With PBE, we obtain for MoN (molybdenum mononitride) in P6_3/mmc (-1.5% biaxial strain in the (0001) plane) a cell parameter a of 2.815 Å, a cell length c of 11.49 Å, a ρ of 9.264 g/cm³, an average distance from each atom to its closest neighbor of 2.153 Å, a shortest bond length from Mo to its first coordination sphere of 2.136 Å and a maximum first-shell Mo–neighbour separation r_max of 2.202 Å. In experiments on unstrained MoN (hexagonal), the density is 9.18 g/cm³ (theoretical (full) density).
Calculations on vanadium aluminum carbide MAX phase in P6_3/mmc with PBEsol yield a volume per atom of 12 Å³ per atom.
Calculations on K3TaO8 in I-42m (+1.5% biaxial strain in the (001) plane) with HSE06@PBE yield a calculated band-gap energy of 5.6 eV.
Calculations on TaVS5 in I4mm with PBE yield a density of states within about 0.2 eV of the Fermi energy of 0.598 states/eV per atom.